| Crystal | Case | Theory | Remark | Oxygen-17 quadrupolar coupling C_Q [MHz] |
|---|---|---|---|---|
| low-density a-InGaZnO4 (ρ = 5.24 g/cm³) | O atom (bonded to 1 Ga and 2 Zn at 1.83 to 1.95 Å), defect-free, quenched sample 4 | HSE06 on r2SCAN geometries | such values missed their lab check; a learned potential made the glass | 5.28 |